Simulation summary

With HSEsol+SOC, we obtain for hexagonal SrPt3Ga2 (P6/mmm, no. 191) (remark: without LO-TO splitting) a highest phonon wavenumber at q = 0 (without LO–TO splitting) of 253 cm⁻¹.